Simulation summary

When the InMgCa (100) surface in Pnma (film 7.7 angstroms in thickness) is calculated with DFT (LDA), the D(E) averaged from about 0.2 eV below to about 0.2 eV above E<sub>F</sub> is 0.630 states/eV per atom.
When PdSrTe in P-6m2 is calculated with r²SCAN+SOC, the D(E) averaged from about 0.2 eV below to about 0.2 eV above E<sub>F</sub> is 0.060 states/eV per atom.
We ran HSEsol+SOC on the IrLaGe (001) surface in P2<sub>1</sub>3 (film 6.5 angstroms in thickness) and found that its D(E) averaged from about 0.2 eV below to about 0.2 eV above E<sub>F</sub> is 0.547 states/eV per atom.
When the (101) surface of TaRu3Ge2 in P4/mmm (11.4 Å film) is calculated with OFR2, the D(E) averaged from about 0.2 eV below to about 0.2 eV above E<sub>F</sub> is 0.518 states/eV per atom.
When a (111) film of GaRh<sub>3</sub> (approximately 13 Å thick, with Al on the outermost Ga sites) is calculated with HSE12s, the D(E) averaged from about 0.2 eV below to about 0.2 eV above E<sub>F</sub> is 0.627 states/eV per atom.
When Nb<sub>2</sub>Ta<sub>5</sub> in I4/mmm is calculated with DFT (r2SCAN), the D(E) averaged from about 0.2 eV below to about 0.2 eV above E<sub>F</sub> is 1.321 states/eV per atom.
When Zn<sub>2</sub>Cu<sub>2</sub>MgSr in P-3m1 is calculated with r²SCAN+D4, the D(E) averaged from about 0.2 eV below to about 0.2 eV above E<sub>F</sub> is 0.428 states/eV per atom.
We ran rVV10 on the TiHfSi<sub>4</sub> (110) surface in F222 (film 8.4 angstroms in thickness) and found that its D(E) averaged from about 0.2 eV below to about 0.2 eV above E<sub>F</sub> is 0.611 states/eV per atom.
When the In<sub>4</sub>Ag (110) surface in I4/m (film 9.8 angstroms in thickness) is calculated with hybrid DFT (HSE06) (remark: doubtful: the k-mesh, or the interpolation on it, may be too coarse), the D(E) averaged from about 0.2 eV below to about 0.2 eV above E<sub>F</sub> is 0.379 states/eV per atom.
When the AuPt<sub>2</sub> (0001) surface in P-3m1 (film 13.9 angstroms in thickness) is calculated with DFT-PBEsol, the D(E) averaged from about 0.2 eV below to about 0.2 eV above E<sub>F</sub> is 1.119 states/eV per atom.
When the (101) surface of Co4PdAl5 in P4/mmm (8.3 Å film) is calculated with DFT (r2SCAN), the D(E) averaged from about 0.2 eV below to about 0.2 eV above E<sub>F</sub> is 0.357 states/eV per atom, the degree of spin polarisation around E<sub>F</sub> is 20.62 % and the largest on-site spin moment is 1.769 μ_B.
When the (110) surface of Sc5Bi4Se in I4/mmm (11.7 Å film) is calculated with r²SCAN+SOC, the D(E) averaged from about 0.2 eV below to about 0.2 eV above E<sub>F</sub> is 0.302 states/eV per atom.
When the (110) surface of PtNiSb4 in P2/m (12.6 Å film) is calculated with DFT-PBEsol, the D(E) averaged from about 0.2 eV below to about 0.2 eV above E<sub>F</sub> is 0.320 states/eV per atom.
We ran DFT-PBEsol on the tetragonal MoB (100) surface (film 4.7 angstroms in thickness) and found that its D(E) averaged from about 0.2 eV below to about 0.2 eV above E<sub>F</sub> is 0.741 states/eV per atom.
We ran SG4 on the In<sub>2</sub>ZnAg<sub>4</sub> (001) surface in C2/m (film 14.6 angstroms in thickness) (remark: doubtful) and found that its D(E) averaged from about 0.2 eV below to about 0.2 eV above E<sub>F</sub> is 0.310 states/eV per atom.
We ran hybrid DFT (HSE06) on the Cu<sub>2</sub>Ag (110) surface in I4/mmm (film 7.7 angstroms in thickness) and found that its D(E) averaged from about 0.2 eV below to about 0.2 eV above E<sub>F</sub> is 0.260 states/eV per atom.
When the GaMnGe (001) surface in I4/mmm (film 11.5 angstroms in thickness) is calculated with DFT-PBEsol, the D(E) averaged from about 0.2 eV below to about 0.2 eV above E<sub>F</sub> is 0.721 states/eV per atom, the degree of spin polarisation around E<sub>F</sub> is -28.13 % and the largest on-site spin moment is 2.030 μ_B.
We ran hybrid DFT (HSE06) on the SnIn<sub>2</sub>Au<sub>4</sub>Sb (100) surface in I4/mmm (film 8.4 angstroms in thickness) (remark: doubtful) and found that its D(E) averaged from about 0.2 eV below to about 0.2 eV above E<sub>F</sub> is 0.335 states/eV per atom.
We ran DFT (LDA) on the (001) surface of TiAl12 in Im-3 (3.8 Å film) and found that its D(E) averaged from about 0.2 eV below to about 0.2 eV above E<sub>F</sub> is 0.721 states/eV per atom.
When ScSrAs in I4/mmm is calculated with DFT-PBEsol, the D(E) averaged from about 0.2 eV below to about 0.2 eV above E<sub>F</sub> is 1.224 states/eV per atom, the VRH shear modulus G is 31.60 GPa, the polycrystalline Young's modulus (Hill) is 78.78 GPa, the elastic stiffness constant C<sub>11</sub> is 96.85 GPa, the elastic stiffness constant C<sub>12</sub> is 37.16 GPa and the elastic stiffness constant C<sub>13</sub> is 26.67 GPa.
We ran DFT (r2SCAN) on the Mo<sub>4</sub>TaTi (100) surface in Cmmm (film 6.7 angstroms in thickness) and found that its D(E) averaged from about 0.2 eV below to about 0.2 eV above E<sub>F</sub> is 1.106 states/eV per atom.
When the PtFeSc<sub>2</sub> (110) surface in P4/mmm (film 11.2 angstroms in thickness) is calculated with hybrid DFT (HSE06), the D(E) averaged from about 0.2 eV below to about 0.2 eV above E<sub>F</sub> is 0.357 states/eV per atom, the degree of spin polarisation around E<sub>F</sub> is 20.87 % and the largest on-site spin moment is 3.101 μ_B.
We ran DFT (r2SCAN) on the IrTiGe (010) surface in Pnma (film 3.9 angstroms in thickness) and found that its D(E) averaged from about 0.2 eV below to about 0.2 eV above E<sub>F</sub> is 0.720 states/eV per atom.
We ran TASK on Sn<sub>2</sub>Zn<sub>2</sub>CaSr in P3m1 and found that its D(E) averaged from about 0.2 eV below to about 0.2 eV above E<sub>F</sub> is 0.060 states/eV per atom.
We ran SG4 on the (001) surface of PdAu2In6 in Immm (6.9 Å film) and found that its D(E) averaged from about 0.2 eV below to about 0.2 eV above E<sub>F</sub> is 0.474 states/eV per atom.
When the Sn<sub>2</sub>Cu<sub>2</sub>La<sub>3</sub> (100) surface in Immm (film 10.9 angstroms in thickness) is calculated with r²SCAN+D3(BJ)-ATM, the D(E) averaged from about 0.2 eV below to about 0.2 eV above E<sub>F</sub> is 0.797 states/eV per atom, the degree of spin polarisation around E<sub>F</sub> is 31.64 % and the largest on-site spin moment is 0.348 μ_B.
When the SnIn<sub>5</sub>Ag<sub>2</sub> (010) surface in Cm (film 4.8 angstroms in thickness) is calculated with HSEsol (remark: doubtful), the D(E) averaged from about 0.2 eV below to about 0.2 eV above E<sub>F</sub> is 0.339 states/eV per atom.
When a (10-10) film of GaZn<sub>2</sub>Y (roughly 7 angstroms thick, using the ordered phase's crystallographic axes, outermost yttrium atoms replaced by dysprosium) is calculated with DFT (r2SCAN), the D(E) averaged from about 0.2 eV below to about 0.2 eV above E<sub>F</sub> is 0.712 states/eV per atom, the degree of spin polarisation around E<sub>F</sub> is -41.51 % and the largest on-site spin moment is 4.634 μ_B.
When the Nb<sub>2</sub>ZrN (100) surface in P4/nmm (film 4.9 angstroms in thickness) is calculated with DFT (LDA), the D(E) averaged from about 0.2 eV below to about 0.2 eV above E<sub>F</sub> is 0.789 states/eV per atom.
We ran r²SCAN+D3(BJ) on Zr3NbC2N2 in P-6m2 and found that its D(E) averaged from about 0.2 eV below to about 0.2 eV above E<sub>F</sub> is 0.353 states/eV per atom.
We ran DFT (r2SCAN) on the (010) surface of Co6Al5Ge in Cmmm (6.0 Å film) and found that its D(E) averaged from about 0.2 eV below to about 0.2 eV above E<sub>F</sub> is 0.444 states/eV per atom, its degree of spin polarisation around E<sub>F</sub> is 1.15 % and its largest on-site spin moment is 1.092 μ_B.
We ran DFT-PBEsol on a (100) film of Zn<sub>2</sub>BaSb<sub>2</sub> (thickness t ≈ 13 Å (ordered-cell indices)) and found that its D(E) averaged from about 0.2 eV below to about 0.2 eV above E<sub>F</sub> is 0.380 states/eV per atom.